First-principles data

interstitial H in amorphous In-Ga-Zn oxide (In:Ga:Zn = 1:3:2), 168-atom sample no. 1 | HSE06 + transition-state theory with r²SCAN prefactors (remark: a learned potential made the glass; the activation energy is too high, to judge by measurements) | log D0 (base 10, D0 in cm²/s) from the Arrhenius relation D = D0 exp(-Ea/kT), q = +1, 100 to 400 °C: -1.4
H at an interstitial site in amorphous Ga-Zn oxide (Ga:Zn = 1:5 at. ratio), 150-atom supercell, sample 1 | HSE06 (relaxed in HSE06) + transition-state theory with r²SCAN prefactors (remark: a learned potential made the glass; the activation energy is too high, to judge by measurements) | log D0 (base 10, D0 in cm²/s) from the Arrhenius relation D = D0 exp(-Ea/kT), q = +1, 100 to 400 °C: -0.5